When an O atom (neighbours Ga at 1.91 Å (which has 4 O), Ga at 1.94 Å (4 O), Ga at 1.96 Å (4 O); 2.22 Å from the defect) at an O vacancy (charge +1; the missing O was bonded to 3 Ga; nearest metals Ga at 1.6 Å, Ga at 1.8 Å, Ga at 1.9 Å, Ga at 3.3 Å and Zn at 3.5 Å) in amorphous gallium-zinc oxide (2:1 Ga:Zn) is calculated with LAK on r²SCAN geometries (remark: a learned potential made the glass; it may ionize in a larger cell; this form is never the stable one in HSE06), the net s spin on the atom (in its PAW sphere) is 0.013 electrons and the net p spin on the atom (in its PAW sphere) is 0.047 electrons. When an O atom (in H2O, which has no bond to the surface; bonded to 2 H) of reacted H2O2 (split into H2O (with no bond to the surface) and O (on Si)) on Si(111) surface with each topmost Si atom capped by one CH3 (coverage 0.87 per nm²) is calculated with PBEsol ΔSCF on r²SCAN+rVV10 geometries (remark: not checked against measurements; other products may be lower; less sure, as electrons probably drifted into a level that the hole pulls down), the core-level O 1s binding-energy shift (relative to O bonded to H and O in gaseous H2O2) is -3.09 eV. We ran harmonic transition-state theory on optB88-vdW//rev-vdW-DF2 on the reaction of Co(tmeda)Cl2* with AlCl2* to form Co(tmeda)Cl* and AlCl3* on Al/Co-terminated CoAl(110) (tmeda: tetramethylethylenediamine) (remark: the same calculation in rev-vdW-DF2 missed its lab check on barriers; a lower minimum lies just before the saddle; only an estimate, as no saddle converged) and found that its log10 of the forward rate constant in s⁻¹ (200 °C, per site at unit coverages) is 13.0, its log10 of the forward rate constant in s⁻¹ (300 °C, per site at unit coverages) is 13.1 and its log10 of the forward rate constant in s⁻¹ (400 °C, per site at unit coverages) is 13.1. When gaseous MnH (name: manganese monohydride) is calculated with B2GP-PLYP-D3(BJ)//ωB97X-D3(BJ) (remark: not checked against measurements; a ground state's spin is unsure), the vertical ionization energy is 7.06 eV, the adiabatic ionization energy is 6.99 eV, the vertical electron affinity is 0.67 eV and the adiabatic electron affinity is 0.70 eV. We ran ωB97M(2)//PBE0-D3(BJ) on the gas-phase reaction Al(NEt2)3 → AlH(NEt2)2 + EtN=CHMe (remark: not checked against measurements) and found that its reaction enthalpy at 298 K is 142.7 kJ/mol. We ran r²SCAN+rVV10 on rescaled rev-vdW-DF2 geometries on a single C-for-Si substitution 2.1 Å under the terminating Sc plane of ScSi(010) (axes c < a < b) (remark: the same calculation in rev-vdW-DF2 missed its lab check on pure metals) and found that its substitution energy (C taken from gaseous CH4 minus 2 H2, Si returned to solid Si) is 3.49 eV. When Ag_i migration in AlTiN2 [I4_1/amd] (an ordered alloy) is calculated with PBEsol on r²SCAN geometries (remark: not checked against measurements), the migration barrier (in all three dimensions) is 1.31 eV and the solution energy at the highest saddle (against bulk Ag) is 12.87 eV. We ran PBE0-D3(BJ) on gaseous InH2Et and found that its dipole moment is 0.83 D, its HOMO energy is -7.09 eV, its calculated HOMO-LUMO gap is 5.53 eV, its zero-point energy is 198.2 kJ/mol, its standard entropy at 298 K is 325 J/(mol K) and its harmonic wavenumber of the strongest infrared band is 1779 cm-1. We ran RPBE on rescaled PBEsol geometries on a free-standing [110] NW (diameter 1.72 nm) of Pt [Fm-3m] (43 atoms per repeat, 300 K, current along the wire) (remark: not checked against measurements; the k-mesh may miscount a channel) and found that its ballistic conductance (Fermi level shifted by -0.2 eV) is 40.6 G₀, its ballistic conductance (Fermi level shifted by -0.1 eV) is 42.6 G₀, its ballistic conductance (Fermi level shifted by +0.1 eV) is 39.4 G₀ and its ballistic conductance (Fermi level shifted by +0.2 eV) is 32.6 G₀. We ran HSE06 on r²SCAN geometries on an O atom (bonded to 3 In and 1 Zn; 2.79 Å from the defect) at an O vacancy holding one H (charge +1; as H on metal; the missing O was bonded to 3 In and 1 Zn; nearest metals Zn at 1.9 Å, In at 2.2 Å, In at 2.6 Å, In at 2.7 Å and Zn at 2.7 Å) in amorphous indium-zinc oxide (1:1 In:Zn) (remark: such values missed their lab check; a learned potential made the glass) and found that its quadrupole coupling C_Q of ¹⁷O is 3.15 MHz. When an isolated neutral Y–Ag atom pair (lowest electronic state found, head-on collision, by centre-of-mass energy) is calculated with scalar-relativistic Hartree-Fock (remark: not checked against measurements), the distance of closest approach (at 1 eV) is 2.341 Å, the distance of closest approach (at 3 eV) is 2.096 Å, the distance of closest approach (at 10 eV) is 1.754 Å, the distance of closest approach (at 30 eV) is 1.453 Å, the distance of closest approach (at 100 eV) is 1.159 Å and the distance of closest approach (at 300 eV) is 0.920 Å. We ran ωB97M-V//ωB97X-D3(BJ) on the unimolecular decomposition GeO2⁻ → O + GeO⁻ in vacuum (remark: not checked against measurements) and found that its dissociation energy at 0 K is 4.71 eV. We ran r²SCAN+rVV10 on a polar o-phase (Pca21) ZrO2 (001) film with 6 layers of metal ions and vacuum on both sides (polar axis c, at +1.5% biaxial strain, with 1 × (OH⁻ added on the positive face and H⁺ added on the negative face) per 27 Å² cell) (remark: not checked against measurements) and found that its mean bond length of O bound to 2 cations (at the polarization's positive face) is 2.01 Å, its mean Bader charge of O bound to 2 cations (at the polarization's positive face) is -1.29 e, its mean bond length of O bound to 4 cations (at the polarization's positive face) is 2.24 Å, its mean Bader charge of O bound to 4 cations (at the polarization's positive face) is -1.37 e, its mean bond length of OH bound to 2 cations (at the polarization's positive face) is 2.27 Å and its mean Bader charge of OH bound to 2 cations (at the polarization's positive face) is -0.72 e. When the gas-phase reaction MoCl5 + Si(OCH3)(OSiH3)3 → Mo(CH3O)Cl4 + SiCl(OSiH3)3 (second reactant: a molecular model of a methoxy group; surface modeled: silica) is calculated with ωB97X-D3(BJ), the Mo-Cl distance (reacting bond in the first reactant) is 2.28 Å, the Mo-Cl Mayer bond order (reacting bond in the first reactant) is 1.13, the Hirshfeld charge on the Mo in the first reactant is 0.65 e, the Si-O distance (reacting bond in the second reactant) is 1.62 Å, the Si-O Mayer bond order (reacting bond in the second reactant) is 1.24 and the Hirshfeld charge on the Si at the reaction site in the second reactant is 0.6 e. When the short-circuited W(110)/Pca2_1-Hf0.5Zr0.5O2(001)/W(110) heterostructure (8 cation planes thick, ordered alloy, bcc W strained to fit the film, abrupt single-domain model, polarization counted from cubic fluorite, with La in place of all the outermost cations and 1/2 O removed for each outermost cation at its top interface, polarized away from the top interface, planes counted from the interface that the polarization points away from) is calculated with r²SCAN+rVV10 (remark: not checked against measurements), the mean cation Bader charge in cation plane 7 is 2.66 e and the mean cation Bader charge in cation plane 8 is 2.31 e. When gaseous Mo(MeCp)(CO)2 (name: dicarbonyl(methylcyclopentadienyl)molybdenum) is calculated with r²SCAN-D4//ωB97X-D3(BJ) (remark: a ground state's spin is unsure), the adiabatic ionization energy is 6.90 eV.